DFT results

Q: What does ωB97X-D3(BJ) give for gaseous Al2Cl6⁺ (doublet, cation of: aluminium trichloride dimer)?
A: The algebraically smallest Hirshfeld charge of an individual aluminum atom is 0.47 e, the highest q_Hirshfeld among the Al atoms is 0.50 e, the algebraically smallest Hirshfeld charge of an individual chlorine atom is -0.13 e, the highest q_Hirshfeld among the Cl atoms is 0.11 e, the minimum Hirshfeld spin population on any Al atom is 0.00 and the highest aluminum atomic spin population (Hirshfeld) is 0.01.

Task: estimate the ωB97X-D3(BJ) result for gaseous [Al(NMe2)3]2 (name: tris(dimethylamido)aluminium dimer).
Answer: algebraically smallest Hirshfeld charge of an individual aluminum atom 0.48 e, highest q_Hirshfeld among the Al atoms 0.49 e, lowest Hirshfeld charge on a single dimethylamido ligand -0.25 e and highest Hirshfeld charge on an NMe2 ligand -0.01 e